Calculated properties

We ran SG4 on Sc$_2$HfZrRh$_{12}$ [I4/mmm, #139] (remark: doubtful: it includes the strain energy of another functional's geometry) and found that its ΔH$_{mix}$ relative to ScZrRh$_6$ (P4/mmm) and ScHfRh$_6$ (P4/mmm) is -0.241 meV per atom.